Calculated properties

| formula | case | method | remark | result |
|---|---|---|---|---|
| cubic BN (F-43m) containing 2.7×10²¹ cm⁻³ substitutional Zn on B sites (3.12% site fraction) | periodically doped with neutral impurities, r2SCAN cell parameters from before doping, excluding SOC | HSE06 on r²SCAN geometries | not checked against measurements; its carriers are neither clearly free nor bound; the valence band edge is ill-defined | computed center of gravity of the minority-spin in-gap impurity band relative to the valence-band maximum 0.46 eV; computed lower edge of the minority-spin impurity band in the gap relative to the VBM 0.33 eV; computed highest energy of the dopant-induced gap band in the minority spin channel with respect to the VBM 0.68 eV; minority-spin in-gap impurity band filling 52 %; percentage zinc character of the dopant-induced in-gap band in the minority spin channel 17 %; degree of localisation of the minority-spin in-gap impurity band on the atoms neighbouring Zn 39 % |
| Si-doped InAlP₂ (P4̅m2), 3.12% Si_P, 6.8×10²⁰ cm⁻³ | ordered alloy, periodic dopants in charge state q = 0, undoped lattice parameters from r2SCAN, w/o SOC | LAK on r²SCAN geometries | not checked against measurements; the valence band edge is ill-defined | computed center of gravity of the minority-spin in-gap impurity band relative to the valence-band maximum 0.49 eV; computed lower edge of the minority-spin impurity band in the gap relative to the VBM 0.37 eV; computed highest energy of the dopant-induced gap band in the minority spin channel with respect to the VBM 0.65 eV; minority-spin in-gap impurity band filling 0.0 %; percentage silicon character of the dopant-induced in-gap band in the minority spin channel 21 %; degree of localisation of the minority-spin in-gap impurity band on the atoms neighbouring Si 29 % |
| 4H-SiC (P63mc) with Mg on 1.56% of the Si sites (7.6×10²⁰ cm⁻³) | periodic array of neutral dopants, site beside 4 C (quasi-cubic), at the undoped r2SCAN lattice, site symmetry 3m, no spin-orbit coupling | r²SCAN | not checked against measurements; another form is close in energy, and other methods may prefer it; the valence band edge is ill-defined | computed center of gravity of the minority-spin in-gap impurity band relative to the valence-band maximum 0.28 eV; computed lower edge of the minority-spin impurity band in the gap relative to the VBM 0.02 eV; computed highest energy of the dopant-induced gap band in the minority spin channel with respect to the VBM 0.51 eV; minority-spin in-gap impurity band filling 33 %; percentage magnesium character of the dopant-induced in-gap band in the minority spin channel 5 %; degree of localisation of the minority-spin in-gap impurity band on the atoms neighbouring Mg 43 % |
| magnesium-doped SiGe (F-43m) with a dopant concentration of 3.7×10²⁰ atoms/cm³ (1.56% of the silicon replaced) | ordered alloy, periodic dopants in charge state q = 0, undoped lattice parameters from r2SCAN, w/o SOC | r²SCAN | not checked against measurements; its carriers are neither clearly free nor bound; the valence band edge is ill-defined | computed center of gravity of the minority-spin in-gap impurity band relative to the valence-band maximum 0.08 eV; computed lower edge of the minority-spin impurity band in the gap relative to the VBM 0.00 eV; computed highest energy of the dopant-induced gap band in the minority spin channel with respect to the VBM 0.22 eV; minority-spin in-gap impurity band filling 26 %; percentage magnesium character of the dopant-induced in-gap band in the minority spin channel 3 %; degree of localisation of the minority-spin in-gap impurity band on the atoms neighbouring Mg 29 % |
| hexagonal 2H-MoTe₂ (P63/mmc) with Te sites 1% occupied by N (2.6×10²⁰ dopants/cm³) | bulk layered compound, periodic impurities in the neutral charge state, lattice vectors from r2SCAN+rVV10 before doping, SOC off | r²SCAN on r²SCAN+rVV10 geometries | not checked against measurements; its carriers are neither clearly free nor bound; the valence band edge is ill-defined | computed center of gravity of the minority-spin in-gap impurity band relative to the valence-band maximum 0.28 eV; computed lower edge of the minority-spin impurity band in the gap relative to the VBM 0.27 eV; computed highest energy of the dopant-induced gap band in the minority spin channel with respect to the VBM 0.30 eV; minority-spin in-gap impurity band filling 5 %; percentage nitrogen character of the dopant-induced in-gap band in the minority spin channel 8 %; degree of localisation of the minority-spin in-gap impurity band on the atoms neighbouring N 12 % |
| silicon-doped AlP (F-43m) with a dopant concentration of 3.8×10²⁰ atoms/cm³ (1.56% of the phosphorus replaced) | regular array of uncharged dopant atoms, r2SCAN-optimized cell of the undoped host, site point group -43m, spin-orbit effects omitted | LAK on r²SCAN geometries | not checked against measurements; another form is close in energy, and other methods may prefer it; its carriers are neither clearly free nor bound; the valence band edge is ill-defined | computed center of gravity of the minority-spin in-gap impurity band relative to the valence-band maximum 0.23 eV; computed lower edge of the minority-spin impurity band in the gap relative to the VBM 0.01 eV; computed highest energy of the dopant-induced gap band in the minority spin channel with respect to the VBM 0.37 eV; minority-spin in-gap impurity band filling 67 %; percentage silicon character of the dopant-induced in-gap band in the minority spin channel 24 %; degree of localisation of the minority-spin in-gap impurity band on the atoms neighbouring Si 18 % |